Computed values

Q: What does HSE06 hybrid DFT give for the (100) facet of NiCaCN (space group P4/nmm, #129) (8.6-Å-thick slab)?
A: The mean density of states in a window of roughly ±0.2 eV centred on E<sub>F</sub> is 0.300 states/eV per atom.